Calculated properties

According to DFT-r2SCAN, Cu2ZrIn [P63/mmc] has an average Bader charge of Cu of -0.71 e, an average Bader charge of Zr of 1.53 e and an average Bader charge of In of -0.12 e.

At the DFT-HSE06 level, Os₄ThAs₁₂ [No. 204] shows a computed direct gap E_g^dir of 1.13 eV, a computed E_g^SOC of 0.64 eV and a computed smallest same-k valence-to-conduction gap with SOC of 0.87 eV.

At the r2SCAN+rVV10 level, Zr₆CI₁₂ [No. 148] shows a C11 of 48.9 GPa, a C12 of 11.7 GPa, a C13 of 8.1 GPa, a C33 of 37.1 GPa, a C44 of 13.8 GPa and a C14 of -0.6 GPa.

According to DFT-r2SCAN, Al₆AuBa₂Si₄ [No. 166] has an elastic shear modulus of 40.0 GPa, an E-modulus of 100 GPa, a Poisson's ratio of 0.25, a density ρ of 4.18 g/cm³, a bulk modulus of elasticity of 67.7 GPa and a universal elastic anisotropy (A_U) of 0.61.

According to DFT-r2SCAN, SrTl [Pm-3m] has a Sr–Tl nearest-neighbor distance of 3.52 Å.

At the DFT-r2SCAN level, In₃CuPd₂Sc₃ [No. 189] shows a C11 of 176 GPa, a C12 of 74.6 GPa, a C13 of 79.4 GPa, a C33 of 124 GPa and a C44 of 58.0 GPa.

At the r2SCAN+U level, V₅BiO₁₀ [No. 1] shows a m_e* of 16.00 m₀.

At the DFT-r2SCAN level, Al8BC5 [R-3m] (remark: metallic, and in good metals electrons carry most of the heat) shows a Pugh's ratio B/G of 1.82, a speed of longitudinal sound waves of 9.80 km s⁻¹, a v_t of 5.52 km s⁻¹, a mean sound speed of 6.14 km s⁻¹, a Θ_D of 803 K and an amorphous limit of the lattice thermal conductivity of 2.2 W/m-K.

At the DFT-r2SCAN level, Ir2Zn3Sn2 [P63/mmc] shows a L* (CIELAB colour) of 71, an a* of 0.00, a b* of -5 and a C* (CIELAB color) of 5.

At the DFT-r2SCAN level, MgZn2-type Mg₂Dy (remark: metallic, and in good metals electrons carry most of the heat) shows a Wiedemann–Franz estimate of κ_e at T = 300 K of 15 W/m-K, a Pugh's ratio B/G of 1.80, a speed of longitudinal sound waves of 4.16 km s⁻¹, a v_t of 2.35 km s⁻¹, a mean sound speed of 2.61 km s⁻¹, a Θ_D of 263 K and an amorphous limit of the lattice thermal conductivity of 0.56 W/m-K.

According to r2SCAN+U, CrVWO6 [P-31c] has a V quadrupolar coupling magnitude of 9.59 MHz, a highest nuclear quadrupole resonance frequency of vanadium of 2.06 MHz, a principal EFG component V_zz at the W site of 6.32 ×10²¹ V/m², an EFG asymmetry parameter η at the W site of 0.00, a principal EFG component V_zz at the O site of -4.21 ×10²¹ V/m² and an EFG asymmetry parameter η at the O site of 0.88.

According to r2SCAN+rVV10, InLi₂NaBr₆ [No. 146] has a m_e* of 0.73 m₀.